Simulation summary

a mean-field microkinetic model on r²SCAN+rVV10//rev-vdW-DF2 (worse than guessing on published processes) predicts that thermal ALD growth of Ir on the Ir(111) substrate with consecutive O₃ and H₂ exposures after each Ir(cod)(MeCp) dose (doses: 10 Pa for 2 s then 100 Pa for 10 s then 100 Pa for 10 s, with 5 s purges, cod: 1,5-cyclooctadiene) (remark: this model missed its lab check; the model has no sink for the precursor's carbon, so any that stays limits growth; no growth of Ir; that may be false, as this functional puts deposition too far uphill) has a net Ir gain per ALD cycle at a substrate temperature of 100 °C of 0.00 atoms/nm² and a net Ir gain per ALD cycle at a substrate temperature of 200 °C of 0.00 atoms/nm².